First-principles data

DFT (PBEsol) run on polar orthorhombic (Pca21) HfO2 with Y on 12.5% of the cation sites and compensating vacancies on 3.12% of the O sites, biaxially strained (-2%) (001) film, single Hf28Y4O62 SQS, coherent polarization reversal, O-crossing path through Pbcm (cation planes traversed) (remark: the same calculation in r2SCAN+rVV10 missed its lab check; real films switch at far lower fields) finished: theoretical intrinsic coercivity from the steepest slope of the polarization-reversal path, forward = 21.9 MV/cm, theoretical intrinsic coercivity from the steepest slope of the polarization-reversal path, backward = 18.0 MV/cm
DFT-LDA run on wurtzite AlN with Zn on 16.7% of the cation sites and Si on 16.7% of the cation sites, (0001) film at 0% biaxial strain, one quasi-random Al32Zn8Si8N48 cell, uniform polarization reversal through the layered hexagonal structure (remark: the same calculation in r2SCAN+rVV10 missed its lab check; real films switch at far lower fields) finished: theoretical intrinsic coercivity from the steepest slope of the polarization-reversal path, forward = 40.0 MV/cm, theoretical intrinsic coercivity from the steepest slope of the polarization-reversal path, backward = 40.4 MV/cm
r2SCAN+rVV10 run on polar orthorhombic (Pca21) HfO2 with Eu on 6.25% of the cation sites and compensating vacancies on 1.56% of the O sites, σ = 0, Hf30Eu2O63 SQS (one configuration), homogeneous P reversal through Pbcm, O anions traversing the metal planes (remark: this method missed its lab check; real films switch at far lower fields) finished: theoretical intrinsic coercivity from the steepest slope of the polarization-reversal path, forward = 18.0 MV/cm, theoretical intrinsic coercivity from the steepest slope of the polarization-reversal path, backward = 17.9 MV/cm
r2SCAN meta-GGA run on polar orthorhombic (Pca21) HfO2 with La on 6.25% of the cation sites and compensating vacancies on 1.56% of the O sites, (001) film at -2% biaxial strain, one quasi-random Hf30La2O63 cell, uniform polarization reversal with the polar and spacer layers swapping roles (remark: the same calculation in r2SCAN+rVV10 missed its lab check; real films switch at far lower fields) finished: theoretical intrinsic coercivity from the steepest slope of the polarization-reversal path, forward = 15.5 MV/cm, theoretical intrinsic coercivity from the steepest slope of the polarization-reversal path, backward = 7.6 MV/cm
DFT (PBEsol) run on polar orthorhombic (Pca21) ZrO2 with Ho on 6.25% of the cation sites and compensating vacancies on 1.56% of the O sites, σ = 0, Zr30Ho2O63 SQS (one configuration), homogeneous P reversal through Pbcm, O anions traversing the metal planes (remark: the same calculation in r2SCAN+rVV10 missed its lab check; real films switch at far lower fields) finished: theoretical intrinsic coercivity from the steepest slope of the polarization-reversal path, forward = 15.7 MV/cm, theoretical intrinsic coercivity from the steepest slope of the polarization-reversal path, backward = 14.7 MV/cm
r2SCAN+rVV10 run on HfO2:(Mg,W) in the polar Pca2₁ phase, on 3.12% and 3.12% of cation sites respectively, σ = 0, Hf30MgWO64 SQS (one configuration), homogeneous P reversal through Pbcm, O anions traversing the metal planes (remark: this method missed its lab check; real films switch at far lower fields) finished: theoretical intrinsic coercivity from the steepest slope of the polarization-reversal path, forward = 18.1 MV/cm, theoretical intrinsic coercivity from the steepest slope of the polarization-reversal path, backward = 18.1 MV/cm
DFT (PBEsol) run on polar orthorhombic (Pca21) ZrO2 with Sn on 6.25% of the cation sites, (001) film at +2% biaxial strain, one quasi-random Zr30Sn2O64 cell, uniform polarization reversal with the polar and spacer layers swapping roles (remark: the same calculation in r2SCAN+rVV10 missed its lab check; real films switch at far lower fields) finished: theoretical intrinsic coercivity from the steepest slope of the polarization-reversal path, forward = 26.0 MV/cm, theoretical intrinsic coercivity from the steepest slope of the polarization-reversal path, backward = 24.9 MV/cm
DFT-LDA run on polar o-phase Hf0.5Zr0.5O2 (Pca2_1) doped with La on 6.25% of cation sites, with 1.56% of the O sites vacant for charge compensation and a further 3.12% vacant uncompensated, σ = 0, Hf15Zr15La2O61 SQS (one configuration), homogeneous P reversal through Pbcm, O anions traversing the metal planes (remark: the same calculation in r2SCAN+rVV10 missed its lab check; real films switch at far lower fields) finished: theoretical intrinsic coercivity from the steepest slope of the polarization-reversal path, forward = 17.0 MV/cm, theoretical intrinsic coercivity from the steepest slope of the polarization-reversal path, backward = 15.4 MV/cm
DFT-LDA run on Al-doped wurtzite Zn0.67Mg0.33O with Al on 4.17% of cation sites and charge-compensating vacancies on 2.08% of cation sites, σ = 0, Zn29Mg16Al2O48 SQS (one configuration), homogeneous P reversal, wurtzite → h-BN-like → inverted wurtzite (remark: the same calculation in r2SCAN+rVV10 missed its lab check; real films switch at far lower fields) finished: theoretical intrinsic coercivity from the steepest slope of the polarization-reversal path, forward = 10.9 MV/cm, theoretical intrinsic coercivity from the steepest slope of the polarization-reversal path, backward = 9.6 MV/cm
r2SCAN meta-GGA run on wurtzite ZnO with Cd on 25% of the cation sites, (0001) film at +1% biaxial strain, one quasi-random Zn36Cd12O48 cell, uniform polarization reversal through the layered hexagonal structure (remark: the same calculation in r2SCAN+rVV10 missed its lab check; real films switch at far lower fields) finished: theoretical intrinsic coercivity from the steepest slope of the polarization-reversal path, forward = 21.7 MV/cm, theoretical intrinsic coercivity from the steepest slope of the polarization-reversal path, backward = 21.8 MV/cm
DFT-LDA run on wurtzite GaN co-doped with Li (12.5% of cation sites) and Zr (25% of cation sites), σ = 0, Ga30Zr12Li6N48 SQS (one configuration), homogeneous P reversal, wurtzite → h-BN-like → inverted wurtzite (remark: the same calculation in r2SCAN+rVV10 missed its lab check; real films switch at far lower fields) finished: theoretical intrinsic coercivity from the steepest slope of the polarization-reversal path, forward = 13.1 MV/cm, theoretical intrinsic coercivity from the steepest slope of the polarization-reversal path, backward = 14.2 MV/cm
r2SCAN meta-GGA run on HfO2:(Y,V) in the polar Pca2₁ phase, on 6.25% and 6.25% of cation sites respectively, at zero stress, one Hf28Y2V2O64 SQS realization, spatially uniform switching, roles of polar and spacer layers exchanged (remark: the same calculation in r2SCAN+rVV10 missed its lab check; another path to the same state is lower; real films switch at far lower fields) finished: theoretical intrinsic coercivity from the steepest slope of the polarization-reversal path, forward = 9.0 MV/cm, theoretical intrinsic coercivity from the steepest slope of the polarization-reversal path, backward = 14.2 MV/cm
DFT-LDA run on Ge-doped wurtzite ZnO with Ge on 4.17% of cation sites and charge-compensating vacancies on 4.17% of cation sites, σ = 0, Zn44Ge2O48 SQS (one configuration), homogeneous P reversal, wurtzite → h-BN-like → inverted wurtzite (remark: the same calculation in r2SCAN+rVV10 missed its lab check; real films switch at far lower fields) finished: theoretical intrinsic coercivity from the steepest slope of the polarization-reversal path, forward = 15.7 MV/cm, theoretical intrinsic coercivity from the steepest slope of the polarization-reversal path, backward = 15.7 MV/cm
DFT (PBEsol) run on polar orthorhombic (Pca21) ZrO2 with La on 6.25% of the cation sites and compensating vacancies on 1.56% of the O sites, (111) thin film, in-plane biaxial strain -1%, one Zr30La2O63 quasirandom supercell, homogeneous ferroelectric switching along the polar/spacer layer-exchange path (remark: the same calculation in r2SCAN+rVV10 missed its lab check; real films switch at far lower fields) finished: theoretical intrinsic coercivity from the steepest slope of the polarization-reversal path, forward = 5.6 MV/cm, theoretical intrinsic coercivity from the steepest slope of the polarization-reversal path, backward = 2.8 MV/cm
DFT-LDA run on wurtzite GaN co-doped with Be (12.5% of cation sites) and Si (12.5% of cation sites), σ = 0, Ga36Be6Si6N48 SQS (one configuration), homogeneous P reversal, wurtzite → h-BN-like → inverted wurtzite (remark: the same calculation in r2SCAN+rVV10 missed its lab check; real films switch at far lower fields) finished: theoretical intrinsic coercivity from the steepest slope of the polarization-reversal path, forward = 38.6 MV/cm, theoretical intrinsic coercivity from the steepest slope of the polarization-reversal path, backward = 38.8 MV/cm
DFT (PBEsol) run on wurtzite GaN co-doped with Zn (8.33% of cation sites) and Si (8.33% of cation sites), -2% biaxially strained (0001) film, disorder represented by a single Ga40Zn4Si4N48 SQS, concerted polarization flip through the flat-layered hexagonal structure (remark: the same calculation in r2SCAN+rVV10 missed its lab check; real films switch at far lower fields) finished: theoretical intrinsic coercivity from the steepest slope of the polarization-reversal path, forward = 50.4 MV/cm, theoretical intrinsic coercivity from the steepest slope of the polarization-reversal path, backward = 51.5 MV/cm